DFT results

[DFT (r2SCAN)] magnesia (MgO): mean electron effective mass = 0.37 m_e
[DFT (r2SCAN)] RbTeO₃ in #225: mean electron effective mass = 0.21 m_e
[r²SCAN+D4] AgCuWSe₄ in #23: mean electron effective mass = 2.04 m_e
[r²SCAN+rVV10] TlYSe₂ in #194: mean electron effective mass = 0.51 m_e
[DFT (r2SCAN)] Sr₂CoSeO₆ in #225: mean electron effective mass = 0.34 m_e
[DFT (r2SCAN)] ordered AgBr₀.₂₅Cl₀.₇₅ in #221: mean electron effective mass = 0.28 m_e
[r²SCAN+U+rVV10] GaCrO₃ in #161: mean electron effective mass = 2.11 m_e
[r²SCAN+rVV10] Zr₂Ni₂InSb in #115: mean electron effective mass = 0.80 m_e
[DFT (r2SCAN)] akimotoite (magnesium metasilicate) in #148: mean electron effective mass = 0.41 m_e
[r²SCAN+rVV10] Ca₂AsI in #166: mean electron effective mass = 0.45 m_e
[r²SCAN+rVV10] (H₃O)Ge₂HBr₂ in #160: mean electron effective mass = 0.07 m_e
[DFT (r2SCAN)] Li₂PbO₂ in #43: mean electron effective mass = 0.65 m_e